DFT results

At the optB88-vdW level, Rb2AsPSe6 (Imm2) (remark: doubtful: the cell and its end members may not have kept one structure) shows a mixing enthalpy with respect to Immm RbPSe3 and Immm RbAsSe3 of 1.436 meV atom⁻¹.